First-principles data

Formula  System  Functional  Result
gas-phase silylation Sc(acac)3 + SiH4 → Sc(SiH3)(acac)2 + Hacac  Hacac: acetylacetone (enol), acac: acetylacetonate  ωB97X-D3(BJ)  distance between the Sc and O atoms of the reacting bond in the first reactant 2.09 Å; Mayer bond order of the reacting Sc-O bond in the first reactant 0.92; Sc Hirshfeld charge (first reactant) 0.54 e; second reactant's reacting H–Si bond length 1.48 Å; Mayer bond order of the reacting H-Si bond in the second reactant 0.96
third transition state in the aqueous cleavage of the Sc-O bond of Sc(OH)2(H2O)-OSi(OH)3 (a cluster model of a silicate of Sc) by HF with H3O⁺  3 further explicit waters, etchant at 1 mol/L, its parts already together, a path on which the metal first binds the new group; at this point: Sc-O breaks  B3LYP-D4/C-PCM  distance between the central Sc and the leaving O 2.721 Å; unsigned wavenumber of the imaginary mode 68 cm⁻¹
gas-phase protolysis ScCp2Cl + CH3OH → Sc(CH3O)Cp2 + HCl  -  ωB97X-D3(BJ)  r(Sc–O) for the bond formed in the first product 1.90 Å; Sc–O Mayer bond order in the first product (new bond) 0.91; Hirshfeld partial charge on the Sc atom of the first product 0.49 e; r(H–Cl) for the bond formed in the second product 1.28 Å; H–Cl Mayer bond order in the second product (new bond) 0.99